First-principles data

When the elementary step NbCl₅* + SiH₃* → NbCl₄* + SiH₃Cl* on Si-terminated NbSi₂(101̄2) is calculated with harmonic transition-state theory on RPBE//rev-vdW-DF2 (remark: only an estimate, as no saddle converged; further bonds break past the saddle), the base-10 logarithm of the per-site forward rate constant in s⁻¹ at 200 °C and unit coverages is -3.1, the base-10 logarithm of the per-site forward rate constant in s⁻¹ at 300 °C and unit coverages is -0.2, the base-10 logarithm of the per-site forward rate constant in s⁻¹ at 400 °C and unit coverages is 1.9 and the log₁₀(k_−1/s⁻¹), reverse step, per site with θ = 1 for each reacting adsorbate, T = 300 °C is -2.2. We ran LAK on r2SCAN geometries on an In atom (neighbours O at 2.03, 2.09, 2.10, 2.16 and 2.37 Å; nearest metal In at 3.09 Å; 2.66 Å from the defect) at interstitial H (charge +1; as a hydroxyl; nearest metals In at 2.6 Å, In at 2.6 Å, In at 2.7 Å, In at 2.8 Å and Zn at 3.5 Å) in amorphous InGaZnO_x (In/Ga/Zn molar ratio 5/1/6) (remark: such values missed their lab check, which had only other elements; a learned potential made the glass; includes a lasting rearrangement of the glass) and found that its ¹¹⁵In C_Q is -265 MHz and its ηQ is 0.49. When an As substitutional on O in wurtzite ZnO (net charge -1 e) is calculated with r2SCAN + T-matrix (remark: not checked against measurements; the defect's scattering is probably a little low; a weak resonance can come from the cell's size), the resonant frequency of phonon–defect scattering is 1.9 THz. When WNiP in P6̄2m (cell and coordinates from the r²SCAN meta-GGA) is calculated with LAK + Boltzmann transport with a constant mean free path (remark: the same calculation in r2SCAN missed its lab check), the initial slope dρ_H/dB of the ordinary Hall resistivity for B ∥ a at 295 K (negative if electron-like) is -4.45 ×10⁻¹⁰ m³/C, the low-field ordinary RH (295 K, H ∥ c) is -4.31 ×10⁻¹⁰ m³/C and the orientationally averaged weak-field ordinary Hall coefficient at 295 K is -4.41 ×10⁻¹⁰ m³/C. When the gas-phase abstraction Ni(acac)2 + Cl → Ni(CH3C(O)CHC(CH2)O)(acac) + HCl (acac: acetylacetonate) is calculated with transition-state theory with Eckart tunneling on PBE0-D3(BJ)//ωB97X-D3(BJ) (remark: not checked against measurements; a ground state's spin is unsure), the log10(k∞/cm³ molecule⁻¹ s⁻¹) at 100 °C is -9.4, the log10(k∞/cm³ molecule⁻¹ s⁻¹) at 200 °C is -9.4, the log10(k∞/cm³ molecule⁻¹ s⁻¹) at 300 °C is -9.5 and the log10(k∞/cm³ molecule⁻¹ s⁻¹) at 400 °C is -9.7. When amorphous InGaZnO₄ with an O vacancy, quenched at a rate of 3 K/ps (Fermi level at the conduction band edge, relative to ½O₂) is calculated with DD-PBE0 (remark: a learned potential made the glass; not checked against measurements; some of its traps are shallow in r2SCAN, and may ionise in a larger cell), the std. dev. of formation energy over sites, q = 0 is 0.42 eV. We ran harmonic transition-state theory on RPBE//rev-vdW-DF2 on the reaction AlH(CH3)2Cl* + TiCl3* → Ti(CH3)Cl3* + AlH(CH3)Cl* on Al-terminated γ-TiAl(110) (remark: a bond is so stretched that an adsorbate may be little more than its pieces; may include the slab's own magnetism) and found that its base-10 logarithm of the per-site forward rate constant in s⁻¹ at 200 °C and unit coverages is 2.5, its base-10 logarithm of the per-site forward rate constant in s⁻¹ at 300 °C and unit coverages is 4.2 and its base-10 logarithm of the per-site forward rate constant in s⁻¹ at 400 °C and unit coverages is 5.4. When an Al atom (bonded to 2 C, and to 3 Ir of the surface) of intact adsorbed AlEt3 on pristine Ir(111) (coverage 0.98 × 10¹⁴ cm⁻²) is calculated with RPBE ΔSCF on r2SCAN+rVV10 geometries (remark: not checked against measurements; partly dissociated, with a bond stretched by over 18%), the core-level Al 2p3/2 binding-energy shift (relative to Al bonded to 3 C in gaseous AlEt3, after adding the adsorbate-free surface's work function) is -0.63 eV. When the reaction Ru(EtCp)(dmpd) → C14H19Ru* + H* (by C-H scission; Ru(EtCp)(dmpd) = (2,4-dimethylpentadienyl)(ethylcyclopentadienyl)ruthenium) on bare Ru(0001) surface (lateral cell area 1.01 nm², under 10 Pa of gas) is calculated with transition-state theory on rev-vdW-DF2//r2SCAN+rVV10 (remark: this method missed its lab check on sticking probabilities; a lower path may exist; crowded by its periodic images; the adsorbed molecule has a nearly broken bond), the kB T² d ln k/dT for the reaction from the adsorbed state at 250 °C is 1.58 eV and the lg(k/s⁻¹) for the reaction starting from the adsorbed state, 250 °C is -0.6. When the reaction CoFCl₂(g) + e⁻ → CoFCl⁻(g) + Cl(g) is calculated with ωB97M-V//ωB97X-D3(BJ) (remark: not checked against measurements), the thermochemical threshold at 0 K is -0.48 eV. We ran r2SCAN-D4 on a saddle from the learned potential OrbMol-v2 on the vapor-phase conversion of Al(CH₃)₂Cl and SiCl₃ into Al(CH₃)₂ and SiCl₄ by an abstraction mechanism (remark: not checked against measurements; DFT didn't confirm this saddle) and found that its TS electronic energy relative to isolated reactants (doublet surface) is 0.3 kJ/mol. When the gas-phase dissociative electron attachment e⁻ + BCl2(NH3) → BCl2⁻ + NH3 is calculated with PBE0-D3(BJ)//ωB97X-D3(BJ) (remark: not checked against measurements), the thermochemical threshold at 0 K is 0.01 eV. When the short-circuited TiN(111)/wz-Ga₀.₆₇Sc₀.₃₃N(0001)/TiN(111) heterostructure with each electrode terminated by its Ti plane (8 cation planes thick, ordered alloy with zigzag chains of the rarer cation, rock-salt TiN strained to fit the film, single domain, at the interface that the polarization points toward) is calculated with r2SCAN+rVV10 (remark: not checked against measurements; an interface reacted; the film reconstructed here), the interplanar distance from the film's interfacial cation layer to the nearest electrode plane is 2.55 angstrom, the first-layer buckling of the electrode is 0.02 angstrom, the Bader charge summed over the near half of the electrode, per interface area is 11.63 e/nm², the Bader atomic charge averaged over the film's outermost N atoms is -1.66 e and the maximum height of the film's N atoms above its outermost cation plane is 1.39 angstrom. We ran PBE0-D3(BJ)//ωB97X-D3(BJ) on the reaction NbF₄(NCO)(g) + e⁻ → NbF₃(NCO)⁻(g) + F(g) (remark: not checked against measurements; a ground state's spin is unsure) and found that its thermochemical threshold at 0 K is 3.49 eV. We ran rev-vdW-DF2 on Ru(cyclo[CCHCHCHCHCH])(chd) adsorbed on Al-terminated RuAl(100) (chd: 1,3-cyclohexadiene) and found that its q_ads (Bader) is -1.98 e, its ΔΦ (after minus before adsorption) at one adsorbate per 1.61 nm² is 0.00 eV and its top harmonic vibrational frequency of the adsorbed species is 3089 cm-1. We ran r2SCAN on r2SCAN+rVV10 geometries on a Br atom (bonded to Ga of the surface) of reacted HBr (split into Br (on Ga) and H (on N)) on clean GaN(101̄0) surface (coverage 1.01 × 10¹⁴ cm⁻²) (remark: other products may be lower) and found that its ground-state Bader charge of Br is -0.57 e, its net Bader charge of the core-ionized bromine atom, core-hole charge included is 0.14 e and its Bader electrons gained by the adsorbate upon core-hole creation (overestimates the charge transfer) is 0.29. When CH₂C on a tetragonal MoSi₂(110) surface terminated by both Mo and Si atoms is calculated with optB88-vdW//rev-vdW-DF2 (remark: the same calculation in rev-vdW-DF2 missed its lab check), the energy of formation from CH₄(g) and H₂(g) is 1.50 eV. We ran PBEsol (partly with r2SCAN force constants) + T-matrix and Boltzmann transport on the O vacancy in periclase (MgO) (defects of charge +2, ignoring scattering from mobile carriers) (remark: the same calculation in r2SCAN missed its lab check on dopants that give free carriers; the defect's scattering is probably a little low; a lower structure may have been missed; this charge state may not be the stable one) and found that its κL at 300 K with 1 × 10¹⁷ defects/cm³ is 54.2 W/m·K, its κ_lat(300 K) at a defect concentration of 1×10¹⁸ cm⁻³ is 54.0 W/m·K, its kL (300 K, defect conc. 1e19 cm⁻³) is 52.4 W/m·K, its lattice thermal conductivity (LTC) with 1 × 10^20 defects/cm^3 at T = 300 K is 42.0 W/m·K and its κ_lat(300 K) at a defect concentration of 1×10²¹ cm⁻³ is 21.0 W/m·K. We ran DFT (r2SCAN) on the Σ9 (110) twist grain boundary in bcc Nb (remark: not checked against measurements; the cut leaves faces that lie above the crystal's plain ones) and found that its separation work is 4.26 J m⁻². We ran scalar-relativistic r2SCAN on a free pair of neutral niobium and bismuth atoms (lowest state found, V(r)/(Z_1Z_2e²/4πε_0r)) (remark: not checked against measurements; lacks spin-orbit coupling, which matters here) and found that its screening function at an interatomic distance of 1.1 Å is 0.00445, its screening function at an interatomic distance of 1.2 Å is 0.00327, its screening function at an interatomic distance of 1.3 Å is 0.00241, its screening function at an interatomic distance of 1.4 Å is 0.00176, its screening function at an interatomic distance of 1.5 Å is 0.00127 and its screening function at an interatomic distance of 1.6 Å is 0.000893. When Ta(NH₂)F₄* dissociation into TaF₄* + NH₂* on the nitrogen-terminated (101̄1) surface of ε-TaN is calculated with rev-vdW-DF2 (remark: an earlier saddle may be higher), the r(Ta···N) of the scissile bond in the transition structure is 3.56 angstrom, the magnitude of the TS imaginary frequency with the slab atoms held fixed is 109 cm-1, the net Bader charge of the adsorbate at the transition state is -0.79 e and the ΔE_ZPE‡ for the forward reaction is -0.07 eV. We ran r2SCAN+rVV10 on chlorine-exchanged hydroxylated α-Al₂O₃(0001) (15.3 bridging OH nm⁻², 15.3 nm⁻² of them replaced by Cl) (surface unit cell of 1.37 nm²) (remark: a rebuilt layer, which a real surface needn't reach) and found that its avg. Bader partial charge, added Cl on 2 Al is -0.84 e and its d(Cl-Al), mean for added Cl bonded to 2 Al is 2.322 angstrom. We ran B2GP-PLYP-D3(BJ)//ωB97X-D3(BJ) on gas-phase dissociative attachment (e + Ir(OAc)₂ → OAc⁻ + Ir(OAc)) (remark: not checked against measurements; a ground state's spin is unsure) and found that its thermochemical threshold at 0 K is 1.93 eV. When vacant O site in amorphous Ga–Zn oxide (Ga:Zn = 1:5) (model 2 (150 atoms/cell), Fermi level at EC, reservoir ½O₂) is calculated with hybrid DFT (HSE06) (remark: a learned potential made the glass; not checked against measurements), the E_f + Em (lowest formation energy, long-range migration barrier), q = +2 is 4.44 eV.